- gaseous In2(C5H10N)2(Me)4 in the saturated vapor over solid In2(C5H10N)2(Me)4 (C5H10N has SMILES [NH-]C1CCCC1), molecular crystal, space group P21, hypothetical packing copied from the Al analogue: rev-vdW-DF2 (remark: this method missed its lab check on differences between like compounds; melting and decomposition are ignored; this method overstates metal-organics' vapor pressures, on average over tenfold; the real compound may be bridged, and far less volatile; this functional's sublimation energies depend on the pseudopotentials) mol. frac. at temp. where VP is 1 Torr 1
- gaseous InAsC12H28 in the saturated vapor over solid In2(C8H18As)2(Et)4 (C8H18As has SMILES CC(C)(C)[As-]C(C)(C)C), molecular crystal, space group P2/c, 2 formula units per primitive cell: rev-vdW-DF2 (remark: this method missed its lab check on differences between like compounds; melting and decomposition are ignored; this method overstates metal-organics' vapor pressures, on average over tenfold; this functional's sublimation energies depend on the pseudopotentials) mol. frac. at temp. where VP is 1 Torr 0.081
- gaseous GaC12H26NO3 in the saturated vapor over solid Ga2(C11H23NO3)2(Me)2 (C11H23NO3 has SMILES COCCN(CC(C)(C)[O-])CC(C)(C)[O-]), molecular crystal, space group P-1, 1 formula unit per primitive cell, hypothetical packing copied from the Al analogue: PBE0-D4//rev-vdW-DF2 (remark: the same calculation in rev-vdW-DF2 missed its lab check on differences between like compounds; melting and decomposition are ignored; this method overstates metal-organics' vapor pressures, on average over tenfold) mol. frac. at temp. where VP is 1 Torr 0.018